{"formula": "the aqueous cleavage of the Si-Si bond of SiF-Si under the dimer of a nine-atom cage cut from Si(100) and capped with H (a cluster model of silicon) by HF2⁻", "case": "3 further explicit waters, etchant at 1 mol/L, associative path", "xc": "LC-ωPBE-D3(BJ)/SMD//B3LYP-D4", "remark": "this method missed its lab check; no saddle was found, so a constrained structure stands in for it", "TS3 free energy relative to the reactants at infinite separation (Si-F bond-forming step with H transfer, T = 25 °C) [kJ mol⁻¹]": 101.9}
{"formula": "Si–N bond scission by aqueous HF/HCl in the SiN_x model cluster Si(NH2)2(OH)-NHSiH3", "case": "3 further explicit waters, etchant at 1 mol/L, its parts already together, associative path", "xc": "r2SCAN-D4/SMD//B3LYP-D4", "remark": "this method missed its lab check; in ωB97M-V/SMD it lies below a neighboring minimum, so is no barrier from that side", "free energy of the H-transfer transition state TS3 relative to the isolated reactants at 25 °C [kJ mol⁻¹]": -82.8}
{"formula": "the aqueous cleavage of the Si-O bond of SiF3-OSiF3 (a cluster model of SiO2) by HF", "case": "3 further explicit waters, etchant at 1 mol/L, associative path", "xc": "PBE0-D3(BJ)/SMD//B3LYP-D4", "remark": "this method missed its lab check; no saddle was found, so a constrained structure stands in for it", "free energy of the third transition state (Si-O bond breaking with hydrogen transfer) with respect to the isolated reactants at 25 °C [kJ mol⁻¹]": 10.1}
{"formula": "rupture of the Si–Ge linkage of Si(GeH3)(OH)2-GeH3 (a molecular model of SiGe) on attack by HF together with HCl in water", "case": "3 further explicit waters, etchant at 1 mol/L, its parts already together, associative path", "xc": "ωB97M-V/SMD//B3LYP-D4", "remark": "this method missed its lab check; in ωB97M-V/SMD it lies below a neighboring minimum, so is no barrier from that side", "free energy of the third transition state (2 hydrogen transfers) relative to the isolated reactants at 25 °C [kJ mol⁻¹]": 54.2}
{"formula": "wet-etch step in which HF and H3O⁺ in water jointly break the Si-O bond of the SiO2 cluster model SiF3-OSi(OH)F2", "case": "3 further explicit waters, etchant at 1 mol/L, its parts already together, associative path", "xc": "ωB97M-V/C-PCM//B3LYP-D4", "remark": "this method missed its lab check; in ωB97M-V/SMD it lies below a neighboring minimum, so is no barrier from that side", "free energy of the H-transfer transition state TS3 relative to the isolated reactants at 25 °C [kJ mol⁻¹]": 49.9, "free energy of the Si–O bond-breaking transition state TS4 relative to the isolated reactants at 25 °C [kJ mol⁻¹]": 49.4}
{"formula": "aqueous cleavage of the Si-H bond of Si(AsH2)(SiH3)(OH)-H (a cluster model of silicon with arsenic) by F⁻", "case": "3 further explicit waters, etchant at 1 mol/L, associative path", "xc": "ωB97M-V/C-PCM//B3LYP-D4", "remark": "this method missed its lab check; in ωB97M-V/SMD it lies below a neighboring minimum, so is no barrier from that side", "free energy of the H-transfer transition state TS3 relative to the isolated reactants at 25 °C [kJ mol⁻¹]": 61.6}
{"formula": "aqueous cleavage of the Si-H bond of Si(OSiH3)(SiH3)(OH)-H (a cluster model of silicon with oxygen) by OH⁻", "case": "3 further explicit waters, etchant at 1 mol/L, associative path", "xc": "ωB97M-V/SMD//B3LYP-D4", "remark": "this method missed its lab check; in ωB97M-V/SMD it lies below a neighboring minimum, so is no barrier from that side", "free energy of the H-transfer transition state TS3 relative to the isolated reactants at 25 °C [kJ mol⁻¹]": 7.5}
{"formula": "aqueous cleavage of the Ge-N bond of Ge(OH)3-NHGeH3 (a cluster model of germanium oxynitride) by F⁻", "case": "3 further explicit waters, etchant at 1 mol/L, associative path", "xc": "ωB97M-V/C-PCM//B3LYP-D4", "remark": "this method missed its lab check; in ωB97M-V/SMD it lies below a neighboring minimum, so is no barrier from that side", "free energy of the H-transfer transition state TS3 relative to the isolated reactants at 25 °C [kJ mol⁻¹]": 40.9}
{"formula": "H3PO4 attack on a Ti(OH)2F-OTi(OH)3 cluster representing TiO2 with Ti–O bond rupture in aqueous medium", "case": "3 further explicit waters, etchant at 1 mol/L, a path on which the metal first binds the new group", "xc": "PBE0-D3(BJ)/SMD//B3LYP-D4", "remark": "this method missed its lab check; no saddle was found, so a constrained structure stands in for it; includes the metal's uptake of water; the metal may hold too few waters; forms with a further bridge, which can be much lower, were left out", "Gibbs free energy of TS3 (Ti-O bond cleavage) relative to the separated reactants at 25 °C [kJ mol⁻¹]": 2.7}
{"formula": "Si–N scission of a water-solvated silicon nitride cluster (Si(NHSiH3)(NH2)2-NHSiH3) by HF in combination with the H3O⁺ cation", "case": "3 further explicit waters, etchant at 1 mol/L, its parts already together, associative path", "xc": "ωB97M-V/SMD//B3LYP-D4", "remark": "this method missed its lab check; in ωB97M-V/SMD it lies below a neighboring minimum, so is no barrier from that side", "free energy of the H-transfer transition state TS3 relative to the isolated reactants at 25 °C [kJ mol⁻¹]": -65.9}
{"formula": "wet-etch step in which HF and H3O⁺ in water jointly break the Si-O bond of the SiO2 cluster model Si(OSiH3)2(OH)-OSiH3", "case": "3 further explicit waters, etchant at 1 mol/L, its parts already together, associative path", "xc": "PBE0-D3(BJ)/SMD//B3LYP-D4", "remark": "this method missed its lab check; in ωB97M-V/SMD it lies below a neighboring minimum, so is no barrier from that side", "Gibbs free energy of TS3 (Si-O bond cleavage) relative to the separated reactants at 25 °C [kJ mol⁻¹]": 45.5}
{"formula": "wet-etch reaction in which aqueous F⁻ breaks the Si-Si bond of silicon modeled as a Si(SiH3)2(OH)-SiH3 cluster", "case": "1 further explicit water, etchant at 1 mol/L, associative path", "xc": "ωB97M-V/SMD//B3LYP-D4", "remark": "this method missed its lab check; in ωB97M-V/SMD it lies below a neighboring minimum, so is no barrier from that side; with so few waters the separated reactants lie too high, so the etchant seems too reactive", "free energy of the H-transfer transition state TS3 relative to the isolated reactants at 25 °C [kJ mol⁻¹]": 10.2}
{"formula": "aqueous cleavage of the Si-O bond of SiF2-O in the ring SiF2O(SiH2O)3 (a cluster model of SiO2) by HF2⁻", "case": "3 further explicit waters, etchant at 1 mol/L, associative path", "xc": "ωB97M-V/C-PCM//B3LYP-D4", "remark": "this method missed its lab check; in ωB97M-V/SMD it lies below a neighboring minimum, so is no barrier from that side", "free energy of the H-transfer transition state TS3 relative to the isolated reactants at 25 °C [kJ mol⁻¹]": -9.5}
{"formula": "Si-H bond cleavage in Si(GeH3)2(SiH3)-H (SiGe cluster model) by aqueous OH⁻", "case": "3 further explicit waters, etchant at 1 mol/L, associative path", "xc": "LC-ωPBE-D3(BJ)/SMD//B3LYP-D4", "remark": "this method missed its lab check; in ωB97M-V/SMD it lies below a neighboring minimum, so is no barrier from that side", "free energy of the H-transfer transition state TS3 relative to the isolated reactants at 25 °C [kJ mol⁻¹]": 65.0}
{"formula": "HF attack on a GaCl2(H2O)-PH2 cluster representing GaP with Ga–P bond rupture in aqueous medium", "case": "3 further explicit waters, etchant at 1 mol/L, a path on which the metal first binds the new group", "xc": "r2SCAN-D4/SMD//B3LYP-D4", "remark": "this method missed its lab check; in ωB97M-V/SMD it lies below a neighboring minimum, so is no barrier from that side; includes the metal's uptake of water; the metal may hold too few waters", "Gibbs free energy of TS3 (Ga-P bond cleavage) relative to the separated reactants at 25 °C [kJ mol⁻¹]": -9.5}
{"formula": "the aqueous cleavage of the Si-Ge bond of Si(GeH3)F2-GeH3 (a cluster model of SiGe) by F⁻", "case": "3 further explicit waters, etchant at 1 mol/L, associative path", "xc": "PBE0-D3(BJ)/SMD//B3LYP-D4", "remark": "this method missed its lab check; no saddle was found, so a constrained structure stands in for it; in ωB97M-V/SMD it lies below a neighboring minimum, so is no barrier from that side", "Gibbs free energy of TS3 (Si-O bond formation) relative to the separated reactants at 25 °C [kJ mol⁻¹]": 37.1}
{"formula": "the aqueous cleavage of the Ge-H bond of GeH(GeH3)(OH)-H (a cluster model of germanium) by F⁻", "case": "3 further explicit waters, etchant at 1 mol/L, associative path", "xc": "ωB97M-V/SMD//B3LYP-D4", "remark": "this method missed its lab check; in ωB97M-V/SMD it lies below a neighboring minimum, so is no barrier from that side", "free energy of the H-transfer transition state TS3 relative to the isolated reactants at 25 °C [kJ mol⁻¹]": 137.9}
{"formula": "aqueous wet-etch step in which two HF together break the Si-O bond of the SiO2 model Si(OH)3-OSiH3", "case": "3 further explicit waters, etchant at 1 mol/L, its parts already together, associative path", "xc": "r2SCAN-D4/SMD//B3LYP-D4", "remark": "this method missed its lab check; in ωB97M-V/SMD it lies below a neighboring minimum, so is no barrier from that side", "Gibbs free energy of TS3 (Si-O bond cleavage) relative to the separated reactants at 25 °C [kJ mol⁻¹]": 39.1}
{"formula": "combined attack of HF and H3O⁺ on B(OH)F–OSi(OH)3 with B–O bond rupture in water (molecular model of borosilicate glass)", "case": "3 further explicit waters, etchant at 1 mol/L, its parts already together, associative path", "xc": "LC-ωPBE-D3(BJ)/SMD//B3LYP-D4", "remark": "this method missed its lab check; no saddle was found, so a constrained structure stands in for it", "Gibbs free energy of TS3 (B-O bond cleavage) relative to the separated reactants at 25 °C [kJ mol⁻¹]": 39.3}
{"formula": "aqueous reaction Si(NHSiH3)(NH2)2-NH2 + OH⁻ (Si–N scission, SiN_x cluster model)", "case": "3 further explicit waters, etchant at 1 mol/L, associative path", "xc": "DLPNO-CCSD(T)/CBS//B3LYP-D4 plus ωB97M-V/SMD solvation", "remark": "this method missed its lab check; in ωB97M-V/SMD it lies below a neighboring minimum, so is no barrier from that side", "Gibbs free energy of TS3 (Si-N bond cleavage) relative to the separated reactants at 25 °C [kJ mol⁻¹]": 22.7}
{"formula": "Si–N scission of a water-solvated silicon nitride cluster (Si(NH2)2F-NHSiH3) by HF in combination with the H3O⁺ cation", "case": "3 further explicit waters, etchant at 1 mol/L, its parts already together, associative path", "xc": "LC-ωPBE-D3(BJ)/SMD//B3LYP-D4", "remark": "this method missed its lab check; in ωB97M-V/SMD it lies below a neighboring minimum, so is no barrier from that side", "free energy of the H-transfer transition state TS3 relative to the isolated reactants at 25 °C [kJ mol⁻¹]": -107.9}
{"formula": "aqueous cleavage of the Si-Si bond of SiF-Si across the dimer of a nine-atom cage cut from Si(100) and capped with H (a cluster model of silicon) by HF", "case": "3 further explicit waters, etchant at 1 mol/L, associative path", "xc": "LC-ωPBE-D3(BJ)/SMD//B3LYP-D4", "remark": "this method missed its lab check; in ωB97M-V/SMD it lies below a neighboring minimum, so is no barrier from that side", "free energy of the H-transfer transition state TS3 relative to the isolated reactants at 25 °C [kJ mol⁻¹]": 70.9}